Calculations on Rb3YCl6 (space group R-3) with DFT-PBEsol (remark: doubtful) yield a hole mass (harmonic mean over directions) of 4.245 m_e.